Simulation summary

Formula & Symmetry & Method & Remark & Energy of mixing from Ti5Ru7 and Ta5Ru7 in the P-3m1 structure [meV/atom] \\
\hline
Ta$_{3}$Ti$_{2}$Ru$_{7}$ & #164 & r2SCAN & doubtful: the cell and its end members may not have kept one structure & 18.38 \\